Simulation summary

## cuprite Cu2O, -1.2% equibiaxial strain in (001)
PBEsol results
remark: doubtful
relative change in the (001) interplanar spacing: 2.200 %

## InHF2 (space group P4/mmm, no. 123), -2.4% equibiaxial strain in (001)
PBEsol results
relative change in the (001) interplanar spacing: 0.633 %

## Zr3TiO8 (space group I-42m), -1.5% biaxial strain in the (001) plane
PBE results
relative change in the (001) interplanar spacing: 1.021 %

## Pb2HfTiO6 (space group I4/m, no. 87), -1.6% equibiaxial strain in (001)
PBEsol results
relative change in the (001) interplanar spacing: 1.313 %

## MgLuIn3Tl3 (space group P-4m2, no. 115), +0.5% equibiaxial strain in (001)
PBEsol results
relative change in the (001) interplanar spacing: -0.879 %

## L10 NiZn, -1.6% equibiaxial strain in (001)
PBE results
relative change in the (001) interplanar spacing: 2.437 %

## InGaTe2 (space group I4/mcm), +2.4% biaxial strain in the (001) plane
PBEsol results
relative change in the (001) interplanar spacing: -1.230 %

## SrNi2As2 (space group I4/mmm, no. 139), +1% equibiaxial strain in (001)
PBE results
relative change in the (001) interplanar spacing: -2.422 %